[r²SCAN on r²SCAN+rVV10 geometries] AlN(0001), with three F for every four top Al atoms, surface Al atom (bonded to F and 3 N; 1.7 Å below the adsorbate-free surface's top heavy atom) beside intact adsorbed InMe3, coverage 1.00 per nm² (remark: the slab has an unscreened polarization field; partly dissociated, with a bond stretched by over 18%; at best metastable, as a reacted form is lower; a bond of the surface opens): Bader charge on Al in the ground state = 2.43 e, atoms-in-molecules (AIM) charge on Al with the core vacancy present and its charge counted = 2.78 e